Simulation summary

harmonic transition-state theory on optB88-vdW//rev-vdW-DF2 run on the reaction MoO(OH)* + H* → MoO* + H2O* on Mo(321) (remark: the same calculation in rev-vdW-DF2 missed its lab check on barriers; only an estimate, as no saddle converged) finished: log10 of the forward rate constant in s⁻¹ (200 °C, per site at unit coverages) = -2.8, log10 of the forward rate constant in s⁻¹ (300 °C, per site at unit coverages) = -0.1, log10 of the forward rate constant in s⁻¹ (400 °C, per site at unit coverages) = 1.9, log10 of the backward rate constant in s⁻¹ (300 °C, per site at unit coverages) = 11.2
r2SCAN+rVV10 run on CF adsorbed on fluorinated monoclinic HfO2(-111), with 18.3 F per nm², coverage 0.76 per nm², reacted: CF2 (with F from the surface, on Hf) (remark: not checked against measurements; the surface is metastable, as it has a lower form; other products may be lower) finished: reactive adsorption energy from the gas (negative if exothermic) = -1.27 eV
DD-RSH-CAM run on beta-Si3N4 in P63/m, O on N's site, on the 2c site with 3 Si neighbours at a mean 1.73 Å (remark: this method missed its lab check) finished: transition level above valence band (+1/-1) = 4.64 eV, transition level below conduction band (+1/-1) = 2.25 eV
r2SCAN meta-GGA run on Y_W in a-W2N, mean over sites (remark: not checked against measurements; a learned potential made the glass) finished: substitution energy (against bulk Y and bulk W) = 0.77 eV
PBE0-D3(BJ)//ωB97X-D3(BJ) run on gas-phase dissociative electron attachment e⁻ + ZnMe(tBu) → ZnMe⁻ + tBu (remark: not checked against measurements) finished: thermochemical threshold energy at 0 K = 1.61 eV
detailed balance with unit sticking on rev-vdW-DF2 run on C2H4 on Si-terminated Mo5Si3(110) (remark: this method missed its lab check on binding energies) finished: log10 of the desorption rate constant in s⁻¹ (200 °C) = 2.0, log10 of the desorption rate constant in s⁻¹ (300 °C) = 4.5, log10 of the desorption rate constant in s⁻¹ (400 °C) = 6.3
HSE06-D3(BJ)//r2SCAN+rVV10 run on adsorbate-free Cr2O3(01-12), reaction Cr* + Hacac(g) → Cr(acac)* + H* (on O) at a top Cr atom (originally bonded to 5 O), 1.32 nm² cell (remark: not checked against measurements) finished: reaction energy of the ligand's uptake = -2.58 eV
r2SCAN-D4//ωB97X-D3(BJ) run on gas-phase electron-impact dissociative ionization InFI + e⁻ → F⁺ + InI + 2e⁻ (remark: not checked against measurements) finished: thermochemical threshold energy at 0 K = 20.59 eV
HSE06 hybrid DFT run on fluorite calcium difluoride, Ru_i (remark: a lower state may be missing; less sure for a partly filled d or f shell; the carriers may be the host's own; a charge may not be stable; the host's gap may be too narrow; this method missed its lab check) finished: transition level above valence band (+4/+3) = 1.23 eV, transition level below conduction band (+4/+3) = 8.22 eV
HSE06 hybrid DFT run on free-standing 2H-MoTe2 monolayer with an Te interstitial inside the layer (remark: the same atoms are lower as another defect; such values missed their lab check) finished: transition level above valence band (+1/0) = 0.40 eV, transition level below conduction band (+1/0) = 1.17 eV, transition level relative to the vacuum level (+1/0) = -4.82 eV, transition level above valence band (0/-1) = 1.26 eV, transition level below conduction band (0/-1) = 0.31 eV, transition level relative to the vacuum level (0/-1) = -3.96 eV
HISS run on zinc-blende Si0.5Ge0.5 in F-43m, no. 216, B_i, an ordered alloy, net spin 0 μB at charge +1 and 1 μB at charge 0, in a metastable form at charge 0 (remark: one charge is never the lowest (negative U); other motions may carry the capture; one vibration describes it poorly; from an extrapolated curve; such barriers missed their lab check, and real ones can be far lower) finished: Marcus capture barrier (hole capture at charge 0) = 0.01 eV
ωB97M-V//ωB97X-D3(BJ) run on the gas-phase dissociative ionization e⁻ + BMe(AsH3) → BMe + AsH3⁺ + 2 e⁻ (remark: not checked against measurements; a ground state's spin is unsure) finished: thermochemical threshold energy at 0 K = 9.73 eV
transition-state theory on ωB97M-V//r2SCAN+rVV10 run on amorphous Ta2O5 film surface with an areal OH density of 4.7/nm², reaction C6H6N* + H2O → aniline + OH* at a full inhibitor layer of aniline (bound by aniline + OH* → C6H6N* + H2O; 3.9 per nm²), 1.27 nm² cell, gas at 10 Pa (remark: r2SCAN+rVV10 missed its lab check on layers' densities and losses; one patch of a glass that a learned potential made; the slab has a lower form) finished: Arrhenius activation energy of the reaction from the adsorbed state (250 °C) = 0.52 eV, log10 of the rate constant of the reaction from the adsorbed state in s⁻¹ (250 °C) = 7.3, log10 of the reverse rate constant in s⁻¹ (250 °C) = 2.8, Arrhenius activation energy of desorption of the gaseous product (250 °C) = 1.44 eV, log10 of the rate constant of desorption of the gaseous product in s⁻¹ (250 °C) = 4.3, log10 of the reaction probability per collision (250 °C) = -1.6
LAK on r2SCAN geometries run on amorphous InGaZnO4, O atom (neighbours Ga at 2.02 Å (which has 5 O), In at 2.06 Å (5 O), In at 2.12 Å (5 O), Zn at 2.40 Å (5 O); 2.55 Å from the defect) at an O vacancy holding two H (charge 0; as two H on metals; the missing O was bonded to 1 In, 1 Ga and 1 Zn; nearest metals Ga at 1.8 Å, Zn at 2.2 Å, In at 2.3 Å, Zn at 2.8 Å and Ga at 3.6 Å) (remark: such values missed their lab check; a learned potential made the glass; includes a lasting rearrangement of the glass) finished: quadrupole coupling C_Q of ¹⁷O = 3.84 MHz, field-gradient asymmetry η = 0.16
DD-PBE0 + transition-state theory with r2SCAN prefactors run on hydrogen interstitial defect in a-Ga-Zn-O, Ga/Zn = 1/2, 156-atom sample no. 7 (remark: a learned potential made the glass; the activation energy is too high, to judge by measurements) finished: log10 of the defect's diffusivity in cm²/s (charge +1, at 100 °C) = -20.9, log10 of the defect's diffusivity in cm²/s (charge +1, at 200 °C) = -16.7, log10 of the defect's diffusivity in cm²/s (charge +1, at 300 °C) = -14.0, log10 of the defect's diffusivity in cm²/s (charge +1, at 400 °C) = -12.1
r2SCAN meta-GGA run on elemental ruthenium in P63/mmc, no. 194, under a constant hydrostatic pressure of 8 GPa, in tension along [0001], other stresses relaxed, stress and strain counted from the hydrostatic state (remark: past the first instability in r2SCAN) finished: distance between the Ru-Ru neighbours that the load stretches most (at 10% tensile strain) = 2.781 Å, distance between the Ru-Ru neighbours that the load stretches most (at 12.5% tensile strain) = 2.823 Å, distance between the Ru-Ru neighbours that the load stretches most (at 15% tensile strain) = 2.864 Å, distance between the Ru-Ru neighbours that the load stretches most (at 17.5% tensile strain) = 2.906 Å, distance between the Ru-Ru neighbours that the load stretches most (at 20% tensile strain) = 2.948 Å, distance between the Ru-Ru neighbours that the load stretches most (at 22.5% tensile strain) = 2.990 Å
r2SCAN meta-GGA run on interstitial O in a non-crystalline In-Ga-Zn mixed oxide (In:Ga:Zn = 1:3:2 by moles of metal), charge -2, as an oxide ion, with O bonded to Ga at 1.96 Å, Zn at 2.03 Å, Zn at 2.08 Å, In at 2.17 Å (remark: a learned potential made the glass) finished: highest harmonic wavenumber of the defect's atoms, with the host held = 546 cm-1, Bader charge of that O = -1.32 e
ωB97M-V/SMD//B3LYP-D4 with no outer waters run on water-solvated [WCl5(H2O)] complex, octahedral, doublet finished: intrinsic atomic orbital charge on W = 1.41 e, mean intrinsic atomic orbital charge per Cl ligand = -0.34 e, intrinsic atomic orbital charge on the water ligand = 0.26 e, intrinsic atomic orbital charge on the most positive H = 0.463 e, spin population on W = 0.88
DFT (PBEsol) run on diamond(111), with one H on each top C atom, band of the symmetric Si-C stretch of CH3 bonded to Si (one mode per cell) at the reacting site after the step C-H* + SiMe3(NMe2) → C-SiMe3* + HNMe2, 0.9 nm² cell (remark: the product may have lower forms) finished: harmonic wavenumber = 630 cm-1
ωB97M-V//r2SCAN+rVV10 run on clean (10-10)-oriented GaN surface, neutral B atom on Ga's site, 1.32 nm² cell (remark: r2SCAN+rVV10 missed its lab check) finished: segregation energy from the sixth atomic layer to the top atomic layer (negative if favourable) = -1.92 eV, segregation energy from the sixth atomic layer to the second atomic layer (negative if favourable) = -0.59 eV, segregation energy from the sixth atomic layer to the third atomic layer (negative if favourable) = -0.09 eV, segregation energy from the sixth atomic layer to the fourth atomic layer (negative if favourable) = -0.10 eV
B2GP-PLYP-D3(BJ)//ωB97X-D3(BJ) run on gas-phase reaction e + HF → H⁺ + F + 2e (remark: not checked against measurements) finished: thermochemical threshold energy at 0 K = 19.26 eV
scalar-relativistic MP2 run on isolated La⁰–Ta⁰ atom pair, lowest electronic state found, relative to the separate atoms (remark: not checked against measurements) finished: interaction energy (0.4 Å apart) = 8666.6 eV, interaction energy (0.7 Å apart) = 1337.0 eV, interaction energy (0.8 Å apart) = 787.6 eV, interaction energy (0.9 Å apart) = 483.1 eV, interaction energy (1 Å apart) = 302.9 eV
DFT-LDA run on perovskite BaTiO3 with 6 Sn for Ti in 8 formula units, one quasi-random cell, stress-free, space group P4mm, pseudocubic axes a ≤ b ≤ c, single domain at 0 K and fixed strain (remark: the same calculation in r2SCAN+rVV10 missed its lab check) finished: mean static permittivity = 25.0, static permittivity along a = 26.6, static permittivity along b = 26.6, static permittivity along c = 21.9
r2SCAN meta-GGA run on thorium at the Σ9 (221)[1-10] symmetric tilt grain boundary in fcc iridium, substituting on the most open Ir site, one solute atom per 0.89 nm² (remark: this method missed its lab check) finished: segregation energy from a substitutional site in bulk Ir (negative if bound) = -2.37 eV